{"formula": "amorphous SiO2 surface bearing 4.1 OH groups per nm²", "case": "reaction O-H* + O-SiHMe2* → (O)2SiMe2* + H2 (later ligand exchange; following O-H* + SiH2Me2 → O-SiHMe2* + H2; the grafted Si is bonded to one O of the surface), A = 1.45 nm² per surface cell", "xc": "r2SCAN+rVV10", "remark": "one patch of a glass that a learned potential made", "Bader charge of the reacting Si atom at the transition state [e]": 3.06}
{"formula": "β-Si3N4(0001) with 6.0 NH2 and 6.0 NH per nm²", "case": "etch step (*N)SiF3 + H(g) → *N• + SiHF3(g) (H• breaking the last Si-N back bond, from the Si side; once the site has reacted with 2 HF), 1.50 nm² cell", "xc": "r2SCAN+rVV10", "remark": "the saddle covers only a later part of the step; charges from the smooth valence density", "Bader charge of the reacting Si atom at the transition state [e]": 3.13, "Bader charge of the reacting N atom at the transition state [e]": -1.69, "Bader charge of the reacting H atom at the transition state [e]": -0.66}